PET-MAD-S 1.6 (machine-learned potential) gives YRh3B2 (P6/mmm) a ΔH<sub>f</sub> of -0.80 eV atom⁻¹.

DFT (PBEsol) predicts that ScPdSi (P-6m2, No. 187) has a ΔH<sub>f</sub> of -1.00 eV atom⁻¹.

mBEEF gives NbVC (P4/nmm) a ΔH<sub>f</sub> of -0.50 eV atom⁻¹.

DFT (PBEsol) gives YSbS<sub>3</sub> (P2<sub>1</sub>/m, No. 11) a ΔH<sub>f</sub> of -1.21 eV atom⁻¹.

DFT (PBEsol) predicts that Li<sub>2</sub>Sr<sub>2</sub>PBi (P-6m2, No. 187) has a ΔH<sub>f</sub> of -0.88 eV atom⁻¹.

TPSS gives Si3Ge5 (Amm2) (remark: doubtful: it includes the strain energy of another functional's geometry) a ΔH<sub>f</sub> of 0.03 eV atom⁻¹.

DFT-LDA predicts that InNbO<sub>4</sub> (P2<sub>1</sub>2<sub>1</sub>2, No. 18) has a ΔH<sub>f</sub> of -2.46 eV atom⁻¹.

SCAN predicts that LaPt4Ag (F-43m) (remark: doubtful: it includes the strain energy of another functional's geometry) has a ΔH<sub>f</sub> of -0.85 eV atom⁻¹.

DFT-LDA gives Cd<sub>2</sub>SnZn<sub>2</sub>Te<sub>5</sub> (Imm2, No. 44) a ΔH<sub>f</sub> of -0.26 eV atom⁻¹.

DFT-LDA predicts that Sr3CeHg4 (Im-3m) (remark: doubtful: it includes the strain energy of another functional's geometry) has a ΔH<sub>f</sub> of -0.52 eV atom⁻¹.

PET-OMat-S (machine-learned potential) predicts that YZrTi2P2 (I4mm) has a ΔH<sub>f</sub> of -1.12 eV atom⁻¹.

BEEF-vdW gives Ga<sub>6</sub>ScAlO<sub>12</sub> (R-3, No. 148) a ΔH<sub>f</sub> of -2.14 eV atom⁻¹.